## a-SiO$_2$ (4.1 OH/nm²), reaction O-H* + Hf(MeCp)2Me(OMe) → O-Hf(MeCp)2Me* + MeOH (Hf(MeCp)2Me(OMe) = methoxo(methyl)bis(methylcyclopentadienyl)hafnium) at a full inhibitor layer of trimethoxy(propyl)silane (bound by Si(nPr)(OMe)3 + H* → SiC5H13O2* + CH4O; 2.8 per nm²), surface cell area 1.45 nm²
rev-vdW-DF2//r²SCAN+rVV10 results
remark: not checked against measurements; from a constrained structure, not a true saddle; one patch of a glass that a learned potential made; the slab has a lower form
transition-state energy (relative to the separated reactants): 3.90 eV
activation barrier (from the adsorbed state): 4.56 eV
shift of the transition-state energy by the inhibitor (inhibited less uninhibited surface, each at its best site): 4.63 eV

## bare W(110), reaction MoO2Cl2 → MoO2Cl2* (between the inhibitors) at a full inhibitor layer of pyridine (bound by pyridine → C5H4N* + ½ H2; 4.7 per nm²), less one molecule per cell,, 1.48 nm² cell
r²SCAN+rVV10 results
remark: not checked against measurements; the inhibitors move aside, over an unknown barrier; the top may be a constrained point on the way into the layer
transition-state energy (relative to the separated reactants): -1.44 eV
activation barrier (from the adsorbed state): 1.38 eV